{"formula": "Cu2ZnSnS4 (copper zinc tin sulphide)", "sg": "I-4", "case": "neutral S-site vacancy, S-rich", "xc": "r2SCAN", "E_f [eV]": 2.0}
{"formula": "Sb8Se9S3", "sg": "P-1", "case": "neutral S vacancy, site 2i at 0.4 0.38 0.05, S-rich", "xc": "r²SCAN+rVV10", "E_f [eV]": 1.6}